Computed values

crystal, system, functional, remark, XPS chemical shift of Zn 2p3/2 from the substrate component [eV]
hydroxylated (0001) slab of wurtzite ZnO (bridging OH: 5.6 nm⁻²), "surface Zn atom (bonded to 3 O, and to O of the adsorbate; 1.4 Å below the adsorbate-free surface's top heavy atom; one of 2 alike) beside the adsorbed product of the step OH* + HCOOH → O2CH* + H2O, areal coverage of 0.92 per square nanometer", PBEsol ΔSCF on r2SCAN+rVV10 geometries, the slab has an unscreened polarization field; the slab's own field lowers the top's lines by roughly 0.2 eV against the substrate's; the product may have lower forms, 0.17